Computed values

Task: estimate the PBEsol on HSE06 geometries result for a Mo-for-Ga substitution in wurtzite gallium nitride (charge +2, spin 1/2, about Cs symmetry, nucleus: Mo with 4 N at 1.90 to 1.93 Å, part of the defect and with the most spin).
Answer: ∫(ρ↑ − ρ↓) dV over the atom's Voronoi cell 0.685 electrons

Task: estimate the hybrid DFT (HSE06) result for Al on Si's site next to Al on Si's site in β-Si3N4 (space group P63/m) (charge -1, spin 1/2, about Cs symmetry, nucleus: Si with 4 N at 1.69 to 1.75 Å, 3.43 Å from the atom with the most spin, mean of 4 alike).
Answer: ∫(ρ↑ − ρ↓) dV over the atom's Voronoi cell 0.000 electrons, net p-electron spin within the atom's projector augmented-wave sphere -0.001 electrons and d-orbital spin population in the atom's PAW sphere 0.001 electrons

Task: estimate the PBEsol on HSE06 geometries result for a Si-for-Y substitution in cubic yttria (charge 0, spin 1/2, on the Y site with 6 O at a mean 2.28 Å, about C1 symmetry, nucleus: Y with 6 O at 2.22 to 2.75 Å, 3.9 Å from the atom with the most spin) (remark: this charge is never the stable one).
Answer: ∫(ρ↑ − ρ↓) dV over the atom's Voronoi cell 0.191 electrons

Task: estimate the PBEsol on HSE06 geometries result for Hg at a substitutional site in alpha-germanium (at the measured lattice, charge -1, spin 1/2, about Cs symmetry, nucleus: Ge with 3 Ge at 2.42 to 2.44 Å and 1 Hg at 2.59 Å, with the most spin) (remark: probably depends on the cell's size; sensitive to the k-mesh).
Answer: ∫(ρ↑ − ρ↓) dV over the atom's Voronoi cell 0.129 electrons

Q: What does DD-PBE0 on HSE06 geometries give for Pt on Si's site next to S on Si's site in diamond cubic Si (space group Fd-3m) (charge -1, spin 1/2, about Cs symmetry, nucleus: Si with 4 Si at 2.36 to 2.37 Å, 5.96 Å from the atom with the most spin, mean of 2 alike) (remark: this charge is never the stable one)?
A: The ∫(ρ↑ − ρ↓) dV over the atom's Voronoi cell is 0.032 electrons.

Q: What does r²SCAN on HSE06 geometries give for a F–Sc defect pair (F(C)–Sc(Si)) in 4H-silicon carbide (4H polytype, charge +1, spin 1/2, on the hexagonal site of C and the quasi-cubic site of Si, about Cs symmetry, nucleus: C with 4 Si at 1.85 to 1.91 Å and 1 Sc at 2.94 Å, 1.85 Å from the atom with the most spin)?
A: The ∫(ρ↑ − ρ↓) dV over the atom's Voronoi cell is 0.071 electrons.

Q: What does DD-PBE0 on HSE06 geometries give for a Ca–S defect pair (Ca(Hf)–S(O)) in monoclinic hafnia (space group P2_1/c) (charge -1, spin 1/2, on the O site with 3 Hf at a mean 2.08 Å, about C1 symmetry, nucleus: Hf with 7 O at 2.05 to 2.25 Å and 1 S at 2.75 Å, 2.75 Å from the atom with the most spin) (remark: this charge is never the stable one)?
A: The ∫(ρ↑ − ρ↓) dV over the atom's Voronoi cell is -0.006 electrons.

Task: estimate the r²SCAN on HSE06 geometries result for a Cu–S defect pair (Cu(Zn)–S(O)) in B4 zinc oxide (charge +2, spin 1/2, about C1 symmetry, nucleus: Zn with 4 O at 1.91 to 2.03 Å and 1 Cu at 2.59 Å, 2.59 Å from the atom with the most spin).
Answer: ∫(ρ↑ − ρ↓) dV over the atom's Voronoi cell 0.008 electrons

Task: estimate the DD-PBE0 on HSE06 geometries result for a Sc–H defect pair (Sc(Zr)–H(i)) in m-zirconium dioxide (charge -1, spin 1/2, about C1 symmetry, nucleus: Zr with 7 O at 2.13 to 2.26 Å, with the most spin) (remark: this charge is never the stable one).
Answer: ∫(ρ↑ − ρ↓) dV over the atom's Voronoi cell 0.342 electrons

Task: estimate the hybrid DFT (HSE06) result for a Fe-for-Ti substitution in rutile (titanium dioxide) (charge -1, spin 5/2, about D2h symmetry, nucleus: Ti with 6 O at 1.92 to 2.00 Å, 2.96 Å from the atom with the most spin, mean of 2 alike).
Answer: ∫(ρ↑ − ρ↓) dV over the atom's Voronoi cell -0.001 electrons, PAW-sphere s spin population of the atom 0.001 electrons and d-orbital spin population in the atom's PAW sphere -0.002 electrons

Task: estimate the r²SCAN on HSE06 geometries result for Mn at a substitutional site in carbon (space group Fd-3m) (charge 0, spin 1/2, about D2d symmetry, nucleus: C with 4 C at 1.51 to 1.55 Å, 2.55 Å from the atom with the most spin, mean of 4 alike).
Answer: ∫(ρ↑ − ρ↓) dV over the atom's Voronoi cell 0.017 electrons

Task: estimate the DD-PBE0 on HSE06 geometries result for Sr on Hf's site next to Y on Hf's site in HfZrO4 (space group Pc) (polar orthorhombic phase, Hf and Zr in alternate (001) planes, charge 0, spin 1/2, about C1 symmetry, nucleus: Y with 8 O at 2.11 to 2.53 Å, part of the defect, 4.35 Å from the atom with the most spin) (remark: a lower, rearranged state exists).
Answer: ∫(ρ↑ − ρ↓) dV over the atom's Voronoi cell 0.001 electrons

Task: estimate the DD-PBE0 on HSE06 geometries result for a Si–Si defect pair (Si(As)–Si(As)) in cubic gallium arsenide (charge -1, spin 1/2, about C2v symmetry, nucleus: Si with 4 Ga at 2.38 to 2.44 Å, part of the defect and with the most spin, mean of 2 alike) (remark: probably depends on the cell's size).
Answer: ∫(ρ↑ − ρ↓) dV over the atom's Voronoi cell 0.118 electrons

Q: What does hybrid DFT (HSE06) give for Al on Si's site next to interstitial Li in alpha-quartz SiO2 (space group P3221) (charge -1, spin 1/2, about C1 symmetry, nucleus: Si with 4 O at 1.65 to 1.73 Å, with the most spin) (remark: this charge is never the stable one)?
A: The ∫(ρ↑ − ρ↓) dV over the atom's Voronoi cell is 0.316 electrons, the PAW-sphere s spin population of the atom is 0.041 electrons, the net p-electron spin within the atom's projector augmented-wave sphere is 0.059 electrons and the d-orbital spin population in the atom's PAW sphere is 0.027 electrons.

Q: What does hybrid DFT (HSE06) give for a Pd-for-Sn substitution in rutile tin dioxide (space group P4_2/mnm) (charge +1, spin 1/2, about C2v symmetry, nucleus: Pd with 6 O at 1.95 to 2.00 Å, part of the defect, 1.95 Å from the atom with the most spin)?
A: The ∫(ρ↑ − ρ↓) dV over the atom's Voronoi cell is 0.143 electrons, the PAW-sphere s spin population of the atom is -0.001 electrons, the net p-electron spin within the atom's projector augmented-wave sphere is -0.003 electrons and the d-orbital spin population in the atom's PAW sphere is 0.146 electrons.

Q: What does DD-PBE0 on HSE06 geometries give for a Ga–Si defect pair (Ga(Al)–Si(Al)) in corundum (aluminum oxide) (charge 0, spin 1/2, about C3 symmetry, nucleus: Al with 6 O at 1.83 to 2.00 Å, 3.77 Å from the atom with the most spin, mean of 3 alike) (remark: this charge is never the stable one)?
A: The ∫(ρ↑ − ρ↓) dV over the atom's Voronoi cell is 0.002 electrons.